At the r²SCAN+rVV10 level, substitutional Lu on the Cr site (LuCr) in C11b Cr2Al (1 in 18) shows a D(E) averaged from about 0.4 eV below to about 0.4 eV above EF of 0.724 states/eV per atom.
At the r²SCAN+SOC level, the neutral Ir self-interstitial (Ir_{i}) in Sr2ScIr4Ge3 [P-4m2, no. 115] (30-atom cell) shows a D(E) averaged from about 0.4 eV below to about 0.4 eV above EF of 0.418 states/eV per atom.